Calculated properties

[LDA] NbO4Zr in P-4m2, tetragonal: density of states within about 0.2 eV of the Fermi energy = 0.637 states/eV per atom
[optB88-vdW] Zn in I-43d, cubic: density of states within about 0.2 eV of the Fermi energy = 0.319 states/eV per atom